the gas-phase reaction MoMe6 → MoMe5 + Me was studied in ωB97M(2)//PBE0-D3(BJ), where its BDE at 298 K equals 118.9 kJ mol⁻¹. diffusion of the interstitial H along the (211) twin boundary in C11b WSi2 was studied in GGA-PBEsol (remark: not checked against measurements), where its ΔE<sub>seg</sub> (reference: same defect in bulk WSi<sub>2</sub>, negative = segregation favored) equals -0.87 eV. Within optB88-vdW//rev-vdW-DF2, the dissociation of SiH<sub>2</sub>Br<sub>2</sub>* into SiH<sub>2</sub>Br* and Br* on Si-terminated hexagonal MoSi<sub>2</sub>(10-11) (remark: not checked against measurements; the surface itself rearranges) is found to have a surface reaction energy ΔE, each adsorbate in its own cell of -0.83 eV. Within r²SCAN, interstitial C next to interstitial N in 4H-SiC [P63mc] (4H polytype, charge -1, C1 symmetry, local vibrational mode: the 7th highest of 7, mostly of atoms other than the defect's N and C, in a phonon gap) (remark: its lab check passed, but had no case like this) is found to have a Δω<sub>harm</sub> (¹²C→¹³C at defect C) of -1.3 cm-1 and an isotope shift of the harmonic wavenumber (¹³C in place of ¹²C at a nearby C) of -13.0 cm-1. Within LAK on r²SCAN geometries, an O atom (bonded to 2 In and 1 Zn; 3.59 Å from the defect) at an O vacancy holding one H (charge +1; as H on metal; the missing O was bonded to 1 In, 1 Ga and 1 Zn; nearest metals In at 1.9 Å, Ga at 2.3 Å, Zn at 2.4 Å, In at 2.8 Å and In at 3.4 Å) in InGaZnO<sub>4</sub> in the amorphous phase (remark: such values missed their lab check; a learned potential made the glass) is found to have a ¹⁷O quadrupolar coupling constant C_Q of 4.55 MHz. P substituting for Si at the coincidence interface of C54 TiSi2(001) with Si-terminated 3C-SiC(111) (most stable site, one solute atom per 0.59 nm², matched at 3:7 surface cells, rotated by 10.7°, SiC strained by 1.6% and 1%, with a the shortest axis and c the longest) was studied in r²SCAN (remark: an idealized interface, with no sites tried inside the SiC), where its nearest Si neighbor distance of the P solute equals 2.29 Å, its nearest Ti neighbor distance of the P solute equals 2.51 Å, its Bader charge of the phosphorus solute equals -1.52 e, its Hirshfeld magnetic moment of the phosphorus solute equals 0.00 μB and its Voronoi polyhedral volume of the P solute atom equals 15.0 Å³. MoO(HCl)(NH)Cl<sub>3</sub>_ads → MoO(NH)Cl<sub>3</sub>_ads + HCl_ads on Mo<sub>2</sub>N(001) (β phase, Mo/N surface termination) was studied in RPBE//rev-vdW-DF2 (remark: no saddle, as the path falls straight to the products; the top lies below the separated reactants or products), where its proposed-path barrier height above the adsorbed initial state equals -0.10 eV. bond scission in a free Rh(CO)(NO) molecule to form Rh(CO) and NO was studied in CCSD(T)//ωB97X-D3(BJ) (remark: not checked against measurements; some of this molecule's thresholds have a large triples correction), where its energy required to break the bond at T = 0 K equals 2.51 eV. Within rev-vdW-DF2, HCHO on Si-terminated MnP-type RhSi(011), axes b < a < c is found to have a smallest bond length between C of the adsorbate and Rh of the surface of 2.18 Å, a smallest bond length between C of the adsorbate and Si of the surface of 2.38 Å, a smallest bond length between O of the adsorbate and Si of the surface of 1.68 Å, a longest C-H bond length in the adsorbate of 1.11 Å and an intra-adsorbate C–O bond length of 1.43 Å. Within HSE, substitutional rhodium on the aluminum site in α-aluminum(III) oxide (N↑ − N↓ equivalent to 2 μB at q = -2 and 1 μB at q = -3) (remark: one charge is never the lowest (negative U); such values missed their lab check) is found to have a ΔE<sub>rel</sub> at q = -2, initial geometry q = -3 of 2.84 eV. Within r²SCAN+rVV10, wz-AlN:Ca,Hf with 16.7% Ca and 16.7% Hf as percentages of all cation sites ((0001) film, -1% epitaxial strain, one Al<sub>32</sub>Ca<sub>8</sub>Hf<sub>8</sub>N<sub>48</sub> SQS supercell) is found to have a mean Z*<sub>⊥</sub>(Al), perpendicular to c of 2.62 e, a mean Born effective charge of aluminum parallel to the c axis of 2.73 e, a mean Z*<sub>⊥</sub>(Ca), perpendicular to c of 2.19 e, a mean Born effective charge of calcium parallel to the c axis of 2.23 e, a mean Z*<sub>⊥</sub>(Hf), perpendicular to c of 3.50 e and a mean Born effective charge of hafnium parallel to the c axis of 3.75 e. MoBr<sub>2</sub>* → MoBr* + Br* on Mo(321) was studied in RPBE//rev-vdW-DF2, where its forward activation barrier from the adsorbed reactant equals 0.05 eV. HfO2 [P21/c] (baddeleyite structure, axes a < b < c, β = 100°, in uniaxial strain normal to (100), lateral lattice held) was studied in r²SCAN (remark: past the first instability in r2SCAN), where its separation of the hafnium–oxygen neighbours most extended by the load at 12% applied tensile strain equals 2.482 Å and its separation of the hafnium–oxygen neighbours most extended by the load at 12.4% applied tensile strain equals 2.519 Å. Substitutional nickel on the cadmium site in cubic cadmium monosulfide [F-43m] (at the chemical-potential limit giving the lowest formation energy, Δμ(Ni) = -0.14 eV, Δμ(Cd) = -0.75 eV (elemental references)) was studied in r²SCAN with HSE06 band edges (remark: not checked against measurements), where its energy of formation for net charge +1 with the electron chemical potential at the VBM equals 0.17 eV, its energy of formation for net charge 0 with the electron chemical potential at the VBM equals 0.65 eV, its energy of formation for net charge -1 with the electron chemical potential at the VBM equals 2.85 eV and its formation energy (E<sub>F</sub> = E<sub>g</sub>/2) equals 0.65 eV. The reaction O-SiMe3* + ZnEt2 → O-ZnEt* + SiMe3Et (inhibitor's displacement; following O-H* + SiMe3(NMe2) → O-SiMe3* + HNMe2; the grafted Si is bonded to one O of the surface) on α-cristobalite SiO<sub>2</sub>(101) terminated by 4.9 non-geminal single silanol groups per nm² (surface cell area 1.63 nm²) was studied in HSE06-D3(BJ)//r²SCAN+rVV10 (remark: not checked against measurements), where its reactant adsorption energy (negative if bound) equals -0.76 eV, its reaction energy with both reactants and products at infinite separation equals 0.14 eV, its reaction energy from separated reactants to adsorbed products, before desorption equals -0.48 eV and its ΔE<sub>des</sub> of the gaseous product equals 0.62 eV. Within CCSD(T)//ωB97X-D3(BJ), the electron-impact fragmentation of AlCl3(PH3) gas into the anion AlCl3⁻ and the cation PH3⁺ (remark: not checked against measurements) is found to have a 0 K thermochemical limit for the reaction of 9.25 eV.